Calculated properties

Calculations on an In atom (bonded to 5 O at 2.01 to 2.35 Å) in amorphous 3:2:1 indium-gallium-zinc oxide (defect-free, melt-quenched sample 8) with HSE06 on r²SCAN geometries (remark: such values missed their lab check, which had only other elements; a learned potential made the glass) yield a ¹¹⁵In NMR quadrupolar coupling parameter C_Q of -318 MHz.
Calculations on an In atom (bonded to 6 O at 2.16 to 2.39 Å) in non-crystalline In-Zn oxide of metal composition In:Zn = 5:1 (defect-free, melt-quenched sample 4) with HSE06 on r²SCAN geometries (remark: such values missed their lab check, which had only other elements; a learned potential made the glass) yield a ¹¹⁵In NMR quadrupolar coupling parameter C_Q of 156 MHz.
Calculations on an In atom (bonded to 6 O; 2.73 Å from the defect) at interstitial H (charge +1; as a hydroxyl; nearest metals In at 2.6 Å, Ga at 2.6 Å, In at 2.7 Å, In at 2.8 Å and In at 3.5 Å) in amorphous In-Ga oxide (In:Ga = 2:1) with HSE06 on r²SCAN geometries (remark: such values missed their lab check, which had only other elements; a learned potential made the glass) yield a ¹¹⁵In NMR quadrupolar coupling parameter C_Q of 296 MHz.
With HSE06 on r²SCAN geometries, we obtain for an In atom (bonded to 5 O; 3.74 Å from the defect) at an O vacancy holding two H (charge +2; as one H on metal and a hydroxyl; the missing O was bonded to 3 In and 1 Zn; nearest metals In at 2.1 Å, In at 2.2 Å, Zn at 2.7 Å, In at 2.7 Å and Zn at 2.9 Å) in amorphous 3:1:1 indium-gallium-zinc oxide (remark: such values missed their lab check, which had only other elements; a learned potential made the glass) a ¹¹⁵In NMR quadrupolar coupling parameter C_Q of -239 MHz.